Computed values

AlSc (space group Pm-3m), Sb solute, rich limits set by the pure elements or spontaneous vacancies, ignoring other compounds / RPBE on r2SCAN geometries (remark: the same calculation in r2SCAN missed its lab check; this route is in doubt) / equilibrium activation energy of diffusion by Al vacancies, from its most stable site (Sc-rich): 2.42 eV / equilibrium activation energy of diffusion by Al vacancies, from its most stable site (Al-rich): 3.28 eV